r2SCAN-D4//ωB97X-D3(BJ) gives the gas-phase ion-pair formation e⁻ + Fe(C2H4)(CO)4 → Fe(CO)4⁻ + C2H4⁺ + e⁻ (remark: not checked against measurements; the double hybrid and the other functionals disagree) a 0 K thermochemical limit for the reaction of 8.96 eV.

HSE06 predicts that a nickel substitutional on silicon (Ni_Si) in 4H-SiC (space group P63mc) (energetically preferred configuration in each charge state) (remark: not checked against measurements) has a thermodynamic transition level ε(0/-1) relative to the valence band maximum at a hydrostatic volumetric strain of -1.5% of 0.936 eV, a thermodynamic transition level ε(0/-1) relative to the valence band maximum at a hydrostatic volumetric strain of +1.5% of 0.883 eV, a CTL (0/-1) referenced to the valence band edge, -2% in-plane biaxial strain on (001) of 0.970 eV, a thermodynamic transition level (0/-1) relative to the valence band maximum, uniaxial stress along [100] giving -1% strain, energetically preferred orientation of 0.920 eV and a thermodynamic transition level (0/-1) relative to the valence band maximum, uniaxial stress along [100] giving +1% strain, energetically preferred orientation of 0.893 eV.